CH2CH2OH on CH2CHCHCH2-precovered Ru(0001) (2.0 CH2CHCHCH2/nm²), slab cell with a surface area of 1.02 nm²
functional: rev-vdW-DF2
remark: this method missed its lab check on clean surfaces
formation energy (against CH4(g), H2O(g) and H2(g)): 1.44 eV
change in adsorption energy from the clean surface (positive if weaker): 0.25 eV

alpha-quartz O2Si (space group P3221), Os incorporated on the Si sublattice (Os_Si), charge -1, spin 3/2, about C2 symmetry, nucleus: Si with 4 O at 1.60 to 1.63 Å, 3.01 Å from the atom with the most spin, mean of 2 alike
functional: HSE06
remark: the isotropic part lacks core polarization
principal ²⁹Si hyperfine value (smallest in size): -2.32 MHz
principal ²⁹Si hyperfine value (middle in size): -2.99 MHz
principal ²⁹Si hyperfine value (largest in size): -4.96 MHz

amorphous Al2O3 on amorphous In3GaZn2O8, O atom (bonded to 1 H at 0.98 Å, 1 Ga at 1.97 Å, 1 Zn at 2.02 Å and 1 In at 2.42 Å; bonded to the added H; 1.6 Å into the amorphous In3GaZn2O8 from the interface) at an In vacancy with added H (charge +1; spin moment 1 μB; 1.6 Å into the amorphous In3GaZn2O8 from the interface) in a stack
functional: HSE06 ΔSCF
remark: atoms' shifts narrowly missed their lab check; one small model of the interface; the mean of any spin-split line; the passivant doesn't stay bonded at the defect
core-level O 1s binding-energy shift (relative to the mean line inside the amorphous In3GaZn2O8 without the defect): 1.83 eV

YAG (Al5O12Y3), Fe incorporated on the Y sublattice (Fe_Y)
functional: HSE06
distance from the Fe atom to its nearest neighbour, O (charge -1): 2.19 Å
displacement of the Fe atom from the lattice site (charge -1): 0.23 Å
distance from the Fe atom to its nearest neighbour, O (charge -2): 2.17 Å
displacement of the Fe atom from the lattice site (charge -2): 0.46 Å

Y on Nb's site in amorphous Ni60Nb40, mean over sites
functional: RPBE on r2SCAN geometries
remark: the same calculation in r2SCAN missed its lab check; a learned potential made the glass; only 1 site gave a value; sites were chosen for an easy hop of the host's atom
activation energy of the vacancy hop relative to Nb's own (barrier difference less binding): -0.84 eV

gaseous SiH3(OEt), name: ethoxysilane
functional: G0W0@ωB97X-D3(BJ)//ωB97X-D3(BJ)
remark: not checked against measurements
binding energy of occupied level 10 (counted from the highest, with levels of like energy grouped): 20.8 eV
binding energy of occupied level 11 (counted from the highest, with levels of like energy grouped): 24.5 eV
binding energy of occupied level 12 (counted from the highest, with levels of like energy grouped): 31.3 eV

Si0.5Ge0.5 (100) (2×1) dimer-reconstructed surface, one H per dimer atom, partly F-substituted (6.5 F/nm² in place of H), recoil ejection of F from the surface, kick along the outward normal to the F atom, which has 1 F-Si bond to the surface and is outermost, 1.22 nm² cell at 0 K, one trajectory after a recoil of 4.745 eV, the departing fragment being the kicked atoms with any ligands that hung on them, less any that have broken away
functional: r2SCAN molecular dynamics
remark: may be off, as the trajectory didn't conserve energy well
kinetic energy of the departing fragment along the normal (at 8.13 fs): 3.43 eV
kinetic energy of the departing fragment along the normal (at 18.5 fs): 1.36 eV
kinetic energy of the departing fragment along the normal (at 51.68 fs): 1.12 eV
kinetic energy of the departing fragment along the normal (at 102.69 fs): 0.30 eV

intermediate of the gas-phase protolysis TiCpCl3 + N2H4 → Ti(NH2NH)CpCl2 + HCl, spin multiplicity 1, reacting bonds limited to the existing H-N and the new Ti-N
functional: ωB97X-D3(BJ)
Ti-Cl distance (bond that the reaction breaks): 4.19 Å
Ti-Cl Mayer bond order (bond that the reaction breaks): 0.00
H-N distance (bond that the reaction breaks): 1.05 Å
H-N Mayer bond order (bond that the reaction breaks): 0.82
Ti-N distance (bond that the reaction forms): 2.09 Å
Ti-N Mayer bond order (bond that the reaction forms): 1.22

initially bare rutile-phase GeO2(110) with O replaced by Cl (2 Cl per O) at an areal density of 3.7 O nm⁻², 1.07 nm² slab cell
functional: r2SCAN+rVV10
remark: sensitive to the slab's thickness
highest occupied level of the slab's upper half (relative to vacuum): -7.65 eV
lowest unoccupied level of the slab's upper half (relative to vacuum): -5.17 eV

gas-phase oxidative addition Ru(tmm)(CO)2 + Cl2 → Ru(tmm)Cl2(CO)2, tmm: trimethylenemethane
functional: CCSD(T)//ωB97X-D3(BJ)
remark: the same calculation in ωB97M-V missed its lab check on transition metals' reaction enthalpies; a species has a lower, rearranged form
reaction enthalpy at 298 K: -194.2 kJ/mol

α-Al2O3 (space group R-3c), Mg on Al's site next to Zn on Al's site, charge 0, spin 1, about C1 symmetry, nucleus: Zn with 6 O at 1.92 to 2.24 Å, part of the defect, 2.24 Å from the atom with the most spin
functional: PBEsol on HSE06 geometries
remark: the sign means little, as η is near 1
quadrupole coupling eQVzz/h of ⁶⁷Zn: -9.56 MHz

α-AlF3(01-12) at its fivefold site, ligand transfer F* + CCl4 → Cl* + CFCl3, which hands Cl to a top Al atom (originally bonded to 5 F), 1.92 nm² cell
functional: HSE06-D3(BJ)//r2SCAN+rVV10
remark: not checked against measurements
adsorption energy before reaction (negative if bound): -0.56 eV
reaction energy (from the separated reactants to the adsorbed products, before desorption): 0.02 eV

aqueous reaction SiF2NH(SiH2NH) (ring cluster model of silicon nitride) + HF2⁻ with Si–N cleavage at SiF2-NH, with 3 extra explicit water molecules and 1 M etchant, via an associative route
functional: ωB97M-V/C-PCM//B3LYP-D4
remark: this method missed its lab check; the change with temperature is unreliable; rough, as its top isn't a saddle; ωB97M-V's Si-N barriers are far below those from measured etch rates
log10 of the Eyring rate per bond in s⁻¹ (80 °C, 1 mol/L of etchant): 6.8

structurally rearranged, initially clean (001) face of monoclinic ZrO2 that has adsorbed 5.6 HBr molecules per square nanometer, 1.07 nm² slab cell
functional: RPBE//r2SCAN+rVV10
remark: a rebuilt layer, which a real surface needn't reach
shift of the vacuum level from the unmodified surface (against the potential deep in the slab): 0.38 eV

c-BN:Si (F-43m) with Si_B on 3.12% of B sites, 2.7×10²¹ cm⁻³, periodic dopants in charge state q = 0, undoped lattice parameters from r2SCAN, w/o SOC
functional: TASK on r2SCAN geometries
remark: not checked against measurements
shift of the valence band edge on doping (aligned at the host's cores): -0.106 eV
spectral weight kept by the valence band edge: 99 %
share of the valence band edge on Si: 0.6 %
shift of the conduction band edge on doping (aligned at the host's cores): -0.329 eV
spectral weight kept by the conduction band edge: 98 %
share of the conduction band edge on Si: 8.8 %

HfO2(-111) (monoclinic, fluorinated surface, 18.3 F/nm²), reaction Hf(OiPr)2* + F* + iPrOH(g) → Hf(OiPr)3* + HF(g) at a top Hf atom (originally bonded to 6 F; already out on the surface, 6.3 Å from its lattice site), on a reconstructed surface, cell area 1.31 nm²
functional: HSE06-D3(BJ)//r2SCAN+rVV10
remark: not checked against measurements; includes a rearrangement of the surface; the surface has many rebuilt forms, and lower ones may exist; the surface is metastable, as it has a lower form
reaction energy of the ligand's uptake: -0.01 eV

amorphous-phase Ga2O3, Ga atom (with a share of the trapped electrons; neighbours O at 1.88, 1.96 and 2.01 Å; nearest metal Ga at 2.50 Å; 3.27 Å from the defect) at interstitial H (charge -1; as a hydroxyl; nearest metals Ga at 2.4 Å, Ga at 2.4 Å, Ga at 2.5 Å, Ga at 3.0 Å and Ga at 3.2 Å)
functional: LAK on r2SCAN geometries
remark: such values missed their lab check; a learned potential made the glass; metals trap two of the electrons; the sign means little, as η is near 1
quadrupole coupling C_Q of ⁷¹Ga: -25.9 MHz
field-gradient asymmetry η: 0.91

gallium and fluorine co-doped monoclinic Hf0.5Zr0.5O2 (P21/c) with cation-site and anion-site dopant fractions of 3.12% and 1.56% respectively, fully relaxed Zr16Hf15GaO63F supercell, one special quasi-random structure
functional: r2SCAN+rVV10
mean Bader charge of Zr: 2.68 e

scandium and vanadium co-doped HfO2, monoclinic P21/c polymorph, 9.38% and 9.38% of cation sites respectively, fully relaxed Hf26Sc3V3O64 supercell, one special quasi-random structure
functional: r2SCAN+rVV10
remark: not checked against measurements
mean optical permittivity: 4.95

monoclinic HfO2, Se incorporated on the O sublattice (Se_O), charge +3, spin 1/2, on the O site with 3 Hf at a mean 2.08 Å, about C1 symmetry, nucleus: O with 4 Hf at 2.11 to 2.27 Å, 2.89 Å from the atom with the most spin
functional: HSE06
remark: this charge is never the stable one
net p spin on the atom (in its PAW sphere): 0.014 electrons

amorphous In-Ga oxide (In:Ga = 3:1), Ga atom (bonded to 4 O; to 5 O without the defect; 3.69 Å from the defect) at interstitial H (charge -1; as H on metal; nearest metals In at 1.8 Å, Ga at 2.1 Å, In at 2.7 Å, In at 2.9 Å and In at 3.3 Å)
functional: r2SCAN
remark: not checked against measurements; a learned potential made the glass; usually not the lowest form at this charge; without the cell's charged background, about 0.2 eV higher per unit of positive charge; with the core hole its sign may differ
initial-state Ga 1s binding-energy shift (relative to its element's mean in the defect-free film): 0.11 eV
initial-state Ga 1s binding-energy shift (relative to the same atom without the defect): 0.09 eV

amorphous phase of In-Ga-Zn-O with 2:3:1 cation stoichiometry, In atom (bonded to 6 O; 3.87 Å from the defect) at interstitial H (charge -1; as H on metal; nearest metals Ga at 1.6 Å, In at 2.0 Å, Zn at 3.0 Å, Ga at 3.1 Å and In at 3.5 Å)
functional: r2SCAN
remark: not checked against measurements; a learned potential made the glass; usually not the lowest form at this charge; includes a lasting rearrangement of the glass; without the cell's charged background, about 0.2 eV higher per unit of positive charge; with the core hole its sign may differ
initial-state In 1s binding-energy shift (relative to its element's mean in the defect-free film): -0.14 eV
initial-state In 1s binding-energy shift (relative to the same atom without the defect): -0.03 eV

MgO (space group Fm-3m), Li on Mg's site next to Na on Mg's site, in its lowest form at each charge
functional: DD-r2SCAN
remark: the supercell may bias an open shell's anisotropy; not checked against measurements
lowest principal value of the elastic dipole (positive if it expands the crystal) (charge 0): 4.4 eV
middle principal value of the elastic dipole (positive if it expands the crystal) (charge 0): 6.5 eV
highest principal value of the elastic dipole (positive if it expands the crystal) (charge 0): 11.0 eV

antipolar o-Hf0.5Zr0.5O2 (Pbca) with 6.25% of cation sites occupied by Sc and 6.25% by P, fully relaxed Hf14Zr14Sc2P2O64 supercell, one special quasi-random structure
functional: r2SCAN+rVV10
remark: not checked against measurements
shortest edge of the pseudocubic cell: 5.035 Å
middle edge of the pseudocubic cell: 5.082 Å
longest edge of the pseudocubic cell: 5.209 Å

gaseous ReF6, name: rhenium hexafluoride
functional: G0W0@ωB97X-D3(BJ)//ωB97X-D3(BJ)
remark: not checked against measurements
binding energy of occupied level 1 (counted from the highest, with levels of like energy grouped): 11.2 eV
binding energy of occupied level 2 (counted from the highest, with levels of like energy grouped): 15.4 eV
binding energy of occupied level 3 (counted from the highest, with levels of like energy grouped): 15.7 eV
binding energy of occupied level 4 (counted from the highest, with levels of like energy grouped): 16.1 eV
binding energy of occupied level 5 (counted from the highest, with levels of like energy grouped): 16.4 eV
binding energy of occupied level 6 (counted from the highest, with levels of like energy grouped): 17.2 eV

Ge(100)-(2×1), with one SH and one H on each dimer, and every SH on the same side of the row, band of the bend of GeH bonded to three Ge (2 modes per cell) at the reacting site before the step S-H* + MoO2Cl2 → S-MoO2Cl* + HCl, 1.3 nm² cell
functional: r2SCAN+rVV10
harmonic wavenumber (intensity-weighted mean): 552 cm-1
harmonic wavenumber with D in place of H: 395 cm-1

WCl5 adsorbed on a free monolayer of MoS2, with one top S in 16 missing, coverage 0.72 per nm², intact
functional: r2SCAN+rVV10
remark: at best metastable, as a reacted form is lower in r2SCAN+rVV10
net Bader charge on the adsorbate: -0.07 e
vacuum level shift on adsorption: 0.27 eV
magnitude of the adsorbate's Hirshfeld spin moment: 0.98 μB

polar orthorhombic Pca21 phase of ZrO2 codoped with nitrogen on 1.56% and chlorine on 1.56% of the anion sites, no applied stress, Zr32O62NCl supercell, polarization reversed uniformly by way of the tetragonal phase
functional: LDA
remark: the same calculation in r2SCAN+rVV10 missed its lab check; real films switch at far lower fields
intrinsic coercive field from the path's steepest slope (forward): 10.9 MV/cm
intrinsic coercive field from the path's steepest slope (backward): 10.4 MV/cm

adsorbate-free Pt (111) facet, F atom (in FN; bonded to N) of reacted NF3 (split into FN (on Pt) and 2 × F (on Pt)), coverage = 0.94/nm2
functional: RPBE ΔSCF on r2SCAN+rVV10 geometries
remark: its lab check passed, but had no case like this; other products may be lower
core-level F 1s binding energy (from the Fermi level, calibrated to one measured line): 684.86 eV

freestanding anatase (I41/amd) TiO2 (101) slab with 4 cation layers, 2×1 cell, 1 × (3 O replaced by 2 N) on each face per 39 Å² cell
functional: r2SCAN+rVV10
remark: not checked against measurements
mean bond length in cation layer 1 (counted from the surface, mean of both faces): 1.909 Å
mean bond length in cation layer 2 (counted from the surface, mean of both faces): 1.950 Å

one additional B atom incorporated in an amorphous Ti60Ni40 matrix, cell average, transition state limiting the easiest long-range path
functional: r2SCAN
remark: a learned potential made the glass
distance from B to the nearest host atom: 1.91 Å
coordination number of B: 6.3

gas-phase dissociative electron attachment e⁻ + GeCl2(SMe2) → GeCl(SMe2)⁻ (as loosely held pieces) + Cl
functional: CCSD(T)//ωB97X-D3(BJ)
remark: not checked against measurements
thermochemical threshold energy at 0 K: 3.18 eV